Simulation summary

Q: What does DFT (r2SCAN) give for LaRhAs [P63/mmc]?
A: The ρ is 7.96 g/cm³, the ΔE vs. competing phases is 25 meV atom⁻¹, the cohesive energy is 5.33 eV per atom and the density of states at the Fermi level is 0.99 per eV per atom.

Task: estimate the DFT (r2SCAN) result for BaCa3Ti2O7(O2) [Pmc21, #26].
Answer: net magnetic moment μ 0.00 Bohr magnetons per atom